* bare Ru(0001), S atom (in C6H5S; bonded to C, and to 2 Ru of the surface) of reacted PhSH (split into C6H5S (on Ru) and H (on Ru)), coverage 0.99 per nm²: r²SCAN ΔSCF on r²SCAN+rVV10 geometries (remark: not checked against measurements; other products may be lower) core-level S 2p3/2 binding-energy shift (relative to S bonded to H and C in gaseous PhSH, after adding the adsorbate-free surface's work function) -1.96 eV, initial-state part of the S 2p3/2 shift (relative to S bonded to H and C in gaseous PhSH, after adding the adsorbate-free surface's work function) 1.41 eV, final-state (screening) part of the S 2p3/2 shift (relative to S bonded to H and C in gaseous PhSH, after adding the adsorbate-free surface's work function) -3.37 eV
* bare, unpassivated (110) NiAl, S atom (bonded to H and C, and to Ni of the surface) of intact adsorbed EtSH, adsorbate coverage of 1.08 per nm²: PBEsol ΔSCF on r²SCAN+rVV10 geometries (remark: not checked against measurements) core-level S 2p3/2 binding-energy shift (relative to S bonded to H and C in gaseous EtSH, after adding the adsorbate-free surface's work function) -0.74 eV
* bare RuAl(110), S atom (bonded to 2 Ru and Al of the surface) of reacted H2S (split into S (on Al and Ru) and 2 × H (on Ru)), coverage 1.00 per nm²: r²SCAN ΔSCF on r²SCAN+rVV10 geometries (remark: not checked against measurements; other products may be lower) EB(S 2p3/2) + Φ(adsorbate-free surface) − EB(S 2p3/2 of S bonded to 2 H in gas-phase H₂S) -4.36 eV, S 2p3/2 binding-energy shift excluding final-state relaxation, with the pre-adsorption surface work function added (reference: S bonded to 2 H in gas-phase H₂S) 0.45 eV, screening contribution to the S 2p3/2 binding energy shift with respect to S bound to 2 H in gaseous H₂S, with the work function of the adsorbate-free surface added -4.81 eV
* HfO₂(1̄11) (monoclinic, hydroxylated, 2.3 terminal OH nm⁻² + 2.3 bridging OH nm⁻²), S atom (in CH3O3S; bonded to 3 O and C) of the adsorbed product of the step OH* + MeSO3H → O3SMe* + H2O, adsorbate coverage of 0.76 per nm²: PBEsol ΔSCF on r²SCAN+rVV10 geometries (remark: not checked against measurements; the product may have lower forms) chemical shift ΔEb of the S 2p3/2 core level relative to S with 3 O and one C as bonded neighbours in an isolated CH3SO3H molecule -1.07 eV
* Si-terminated bare CoSi₂(111) surface (outermost trilayer Si-Co-Si), S atom (bonded to O and 2 Cl, and to Co of the surface) of intact adsorbed SOCl2, adsorbate coverage of 0.91 per nm²: RPBE ΔSCF on r²SCAN+rVV10 geometries (remark: not checked against measurements; at best metastable, as a reacted form is lower) ΔBE(S 2p3/2) vs. S bonded to O and 2 Cl in SOCl₂(g) (adsorbate-free surface work function added) -3.62 eV
* bare, unpassivated (100) TiN, S atom (bonded to H and C, and to Ti of the surface) of intact adsorbed PhSH, adsorbate coverage of 0.86 per nm²: PBEsol ΔSCF on r²SCAN+rVV10 geometries (remark: not checked against measurements) core-level S 2p3/2 binding-energy shift (relative to S bonded to H and C in gaseous PhSH, after adding the adsorbate-free surface's work function) -2.08 eV
* bare (111)-oriented rhodium surface, S atom (bonded to 3 Rh of the surface) of adsorbed atomic S, adsorbate coverage of 1.01 per nm²: r²SCAN ΔSCF on r²SCAN+rVV10 geometries (remark: not checked against measurements) EB(S 2p3/2) + Φ(adsorbate-free surface) − EB(S 2p3/2 of S bonded to 2 H in gas-phase H₂S) -3.51 eV, S 2p3/2 binding-energy shift excluding final-state relaxation, with the pre-adsorption surface work function added (reference: S bonded to 2 H in gas-phase H₂S) 1.27 eV, screening contribution to the S 2p3/2 binding energy shift with respect to S bound to 2 H in gaseous H₂S, with the work function of the adsorbate-free surface added -4.78 eV
* bare (110)-oriented tungsten surface, S atom (in C4H9S; bonded to C, and to 3 W of the surface) of reacted BuSH (split into C4H9S (on W) and H (on W)), adsorbate coverage of 0.88 per nm²: r²SCAN ΔSCF on r²SCAN+rVV10 geometries (remark: not checked against measurements; other products may be lower) core-level S 2p3/2 binding-energy shift (relative to S bonded to H and C in gaseous BuSH, after adding the adsorbate-free surface's work function) -1.17 eV, initial-state part of the S 2p3/2 shift (relative to S bonded to H and C in gaseous BuSH, after adding the adsorbate-free surface's work function) 2.41 eV, final-state (screening) part of the S 2p3/2 shift (relative to S bonded to H and C in gaseous BuSH, after adding the adsorbate-free surface's work function) -3.58 eV
* bare TiSi₂ (001) substrate (C54 phase), S atom (in F3S; bonded to 3 F, and to Si of the surface) of reacted SF6 (split into F3S (on Si) and 3 × F (on Ti)), adsorbate coverage of 0.64 per nm²: r²SCAN ΔSCF on r²SCAN+rVV10 geometries (remark: not checked against measurements; the thin slab distorts; the surface is metastable, as it has a lower form; other products may be lower) EB(S 2p3/2) + Φ(adsorbate-free surface) − EB(S 2p3/2 of S bonded to 6 F in gas-phase SF₆) -9.78 eV, S 2p3/2 binding-energy shift excluding final-state relaxation, with the pre-adsorption surface work function added (reference: S bonded to 6 F in gas-phase SF₆) -5.71 eV, screening contribution to the S 2p3/2 binding energy shift with respect to S bound to 6 F in gaseous SF₆, with the work function of the adsorbate-free surface added -4.07 eV
* pristine β-Si₃N₄(0001), S atom (bonded to H and C, and to Si of the surface) of intact adsorbed EtSH, adsorbate coverage of 0.67 per nm²: r²SCAN ΔSCF on r²SCAN+rVV10 geometries (remark: not checked against measurements; the surface is metastable, as it has a lower form; at best metastable, as a reacted form is lower) ΔBE(S 2p3/2) vs. S bonded to H and C in EtSH(g) 1.12 eV, initial-state part of the S 2p3/2 shift (relative to S bonded to H and C in gaseous EtSH) 2.84 eV, final-state (screening) part of the S 2p3/2 shift (relative to S bonded to H and C in gaseous EtSH) -1.72 eV
* bare (111)-oriented copper surface, S atom (bonded to 3 Cu of the surface) of reacted COS (split into CO (on Cu) and S (on Cu)), adsorbate coverage of 1.14 per nm²: PBEsol ΔSCF on r²SCAN+rVV10 geometries (remark: not checked against measurements; other products may be lower) S 2p3/2 BE shift (after adding the work function of the surface without adsorbates, reference: S attached to C in COS vapor) -4.94 eV
* F/a-Al₂O₃ at 7.2 F atoms nm⁻², S atom (bonded to 2 H, and to Al of the surface; donating an H bond to F) of intact adsorbed H2S, adsorbate coverage of 0.90 per nm²: PBEsol ΔSCF on r²SCAN+rVV10 geometries (remark: not checked against measurements; one small patch, and a learned potential made the glass; the surface is metastable, as it has a lower form; a bond of the surface opens) ΔBE(S 2p3/2) vs. gas-phase H₂S (reference S bonded to 2 H) 0.83 eV
* pristine NiSi(010) in the Pnma setting with b as the smallest lattice parameter, S atom (bonded to H and C, and to Ni of the surface) of intact adsorbed EtSH, adsorbate coverage of 0.89 per nm²: r²SCAN ΔSCF on r²SCAN+rVV10 geometries (remark: not checked against measurements; the thin slab distorts; the surface is metastable, as it has a lower form; at best metastable, as a reacted form is lower) core-level S 2p3/2 binding-energy shift (relative to S bonded to H and C in gaseous EtSH, after adding the adsorbate-free surface's work function) -0.71 eV, initial-state part of the S 2p3/2 shift (relative to S bonded to H and C in gaseous EtSH, after adding the adsorbate-free surface's work function) 1.99 eV, final-state (screening) part of the S 2p3/2 shift (relative to S bonded to H and C in gaseous EtSH, after adding the adsorbate-free surface's work function) -2.70 eV
* dried a-SiO₂ with strained, exposed Si atoms and 1.4 free OH groups per nm², S atom (in C2H5S; bonded to C, and to Si of the surface; accepting an H bond from O) of reacted EtSH (split into C2H5S (on Si) and H (on O)), adsorbate coverage of 0.69 per nm²: HSE06 ΔSCF on r²SCAN+rVV10 geometries (remark: not checked against measurements; one small patch, and a learned potential made the glass; the surface is metastable, as it has a lower form; other products may be lower) ΔBE(S 2p3/2) vs. S bonded to H and C in EtSH(g) -0.92 eV
* bare (0001)-oriented cobalt surface, S atom (in CH3O2S; bonded to 2 O and C, and to Co of the surface) of reacted MeSO3H (split into CH3O2S (on Co) and OH (on Co)), adsorbate coverage of 1.19 per nm²: RPBE ΔSCF on r²SCAN+rVV10 geometries (remark: not checked against measurements; other products may be lower) core-level S 2p3/2 binding-energy shift (relative to S bonded to 3 O and C in gaseous MeSO3H, after adding the adsorbate-free surface's work function) -3.72 eV
* pristine surface of amorphous InGaZnO₄, S atom (bonded to 2 H, and to Ga of the surface; donating an H bond to O) of intact adsorbed H2S, adsorbate coverage of 0.86 per nm²: r²SCAN ΔSCF on r²SCAN+rVV10 geometries (remark: not checked against measurements; one small patch, and a learned potential made the glass; at best metastable, as a reacted form is lower) ΔBE(S 2p3/2) vs. gas-phase H₂S (reference S bonded to 2 H) -0.59 eV, S 2p3/2 CLS in the initial-state approximation, relative to S bonded to 2 H in an isolated H₂S molecule 1.52 eV, final-state component ΔE_final of the S 2p3/2 shift from S bonded to 2 H in H₂S gas -2.11 eV
* bare Si(100), with buckled dimers (p(2×2)), S atom (in CH3S; bonded to C, and to Si of the surface) of reacted MeSH (split into CH3S (on Si) and H (on Si)), coverage 0.85 per nm²: r²SCAN ΔSCF on r²SCAN+rVV10 geometries (remark: not checked against measurements; other products may be lower) core-level S 2p3/2 binding-energy shift (relative to S bonded to H and C in gaseous MeSH) -2.18 eV, initial-state part of the S 2p3/2 shift (relative to S bonded to H and C in gaseous MeSH) 0.55 eV, final-state (screening) part of the S 2p3/2 shift (relative to S bonded to H and C in gaseous MeSH) -2.73 eV
* bare (111)-oriented iridium surface, S atom (bonded to 3 Ir of the surface) of adsorbed atomic S, adsorbate coverage of 0.98 per nm²: RPBE ΔSCF on r²SCAN+rVV10 geometries (remark: not checked against measurements) EB(S 2p3/2) + Φ(adsorbate-free surface) − EB(S 2p3/2 of S bonded to 2 H in gas-phase H₂S) -2.76 eV
* bare, unpassivated (101̄0) AlN, S atom (in C2H5S; bonded to C, and to 2 Al of the surface) of reacted EtSH (split into C2H5S (on Al) and H (on N)), adsorbate coverage of 1.08 per nm²: PBEsol ΔSCF on r²SCAN+rVV10 geometries (remark: not checked against measurements; other products may be lower) ΔBE(S 2p3/2) vs. S bonded to H and C in EtSH(g) -2.11 eV
* bare, unpassivated (101̄0) GaN, S atom (in C2H5S; bonded to C, and to Ga of the surface) of reacted EtSH (split into C2H5S (on Ga) and H (on N)), adsorbate coverage of 1.01 per nm²: HSE06 ΔSCF on r²SCAN+rVV10 geometries (remark: not checked against measurements; other products may be lower) ΔBE(S 2p3/2) vs. S bonded to H and C in EtSH(g) -2.73 eV
* Mo(110) slab with a p(2×1) array of O adatoms in threefold-coordinated hollows (½ monolayer), S atom (in C4H9S; bonded to C, and to 3 Mo of the surface) of reacted BuSH (split into C4H9S (on Mo) and H (on Mo)), adsorbate coverage of 0.89 per nm²: PBEsol ΔSCF on r²SCAN+rVV10 geometries (remark: not checked against measurements; other products may be lower) core-level S 2p3/2 binding-energy shift (relative to S bonded to H and C in gaseous BuSH, after adding the adsorbate-free surface's work function) -1.50 eV
* hydroxylated anatase TiO₂ (001) facet with 4.7 singly coordinated OH groups per nm², S atom (bonded to H and C, and to Ti of the surface) of intact adsorbed EtSH, adsorbate coverage of 0.78 per nm²: HSE06 ΔSCF on r²SCAN+rVV10 geometries (remark: not checked against measurements; the real surface's full reconstruction is left out) ΔBE(S 2p3/2) vs. S bonded to H and C in EtSH(g) -0.15 eV
* hydroxylated (0001) slab of wurtzite ZnO (bridging OH: 5.6 nm⁻²), S atom (in CH3O3S; bonded to 3 O and C) of the adsorbed product of the step OH* + MeSO3H → O3SMe* + H2O, adsorbate coverage of 0.92 per nm²: PBEsol ΔSCF on r²SCAN+rVV10 geometries (remark: not checked against measurements; the slab has an unscreened polarization field; the product may have lower forms) chemical shift ΔEb of the S 2p3/2 core level relative to S with 3 O and one C as bonded neighbours in an isolated CH3SO3H molecule -2.41 eV